Calculated properties

* (110)-oriented ordered LaIn0.5Ga0.5 surface (Fm-3m, No. 225), film 8.1 angstroms in thickness: PET-OMat-S (machine-learned potential) specific surface energy 0.73 J/m^2
* (11-20)-oriented Y2CuAs2 surface (P63/mmc, No. 194), film 4.1 angstroms in thickness: HSE06 hybrid DFT (remark: doubtful: it includes the strain energy of another functional's geometry) specific surface energy 1.20 J/m^2
* MgMnCu2S4 (I-42m), (100) surface, 5.3 Å film: DFT (PBEsol) WF 4.88 eV
* ReO3-type WO3, W-site Cu, doped with 12.5% copper: PBEsol+DMFT (remark: doubtful: the result may have an error that comes from the set-up or the analysis) largest lasting magnetic moment of any d shell in the paramagnetic regime 0.022 μB, max. d-shell μ_inst 0.719 μB
* GaAl2As2Sb (Imm2, No. 44), neutral Al vacancy defect, 30-atom simulation cell, with respect to the elemental phases: MS-B86bl (remark: doubtful: it includes the strain energy of another functional's geometry) E_f 3.56 eV
* Mo2P3As (Cm), (010) surface, 7.9 Å film: r2SCAN meta-GGA density of states within about 0.2 eV of the Fermi energy 0.697 states/eV per atom
* (110)-oriented Nb3W4Mo surface (P4mm, No. 99), film 4.5 angstroms in thickness: HSE06 hybrid DFT (remark: doubtful: it includes the strain energy of another functional's geometry) specific surface energy 3.11 J/m^2
* Ti3MoC3N (R3m, No. 160): HSE12s density of states within about 0.2 eV of the Fermi energy 0.288 states/eV per atom